DFT results

When monoclinic β-Ga2O3 (C2/m) with 4.17% of the Ga atoms replaced by Mn (1.6×10²¹ cm⁻³) (charge-neutral periodic doping, site bonded to 6 oxygen atoms, cell fixed to the undoped r2SCAN lattice, dopant site symmetry m, no spin-orbit interaction) is calculated with DFT (r2SCAN) (remark: not checked against measurements; another form is close in energy, and other methods may prefer it), the calculated Ē(second-lowest majority-spin Mn d gap level) − E_VBM is 2.69 eV, the calculated bottom of the second-lowest majority-spin Mn d level in the gap (above the valence band edge) is 2.61 eV, the calculated top of the second-lowest majority-spin Mn d level in the gap (above the valence band edge) is 2.75 eV, the occupancy of the next-to-lowest majority-spin Mn d level within the gap is 0.0 % and the share on Mn of the second-lowest majority-spin Mn d level in the gap is 65 %.
We ran LAK on r²SCAN geometries on ZnO:Mn (P63mc, [Mn] = 2.6×10²¹ cm⁻³, 6.25% of Zn sites) (neutral dopants arranged periodically, fixed undoped r2SCAN cell, without spin-orbit interaction) (remark: not checked against measurements; the valence band edge is ill-defined) and found that its calculated Ē(second-lowest majority-spin Mn d gap level) − E_VBM is 0.86 eV, its calculated bottom of the second-lowest majority-spin Mn d level in the gap (above the valence band edge) is 0.58 eV, its calculated top of the second-lowest majority-spin Mn d level in the gap (above the valence band edge) is 1.12 eV, its occupancy of the next-to-lowest majority-spin Mn d level within the gap is 100 % and its share on Mn of the second-lowest majority-spin Mn d level in the gap is 68 %.